formula; space group; theory; calculated Eg [eV]
orthorhombic TiNbGe2; #65; r2SCAN; 0.0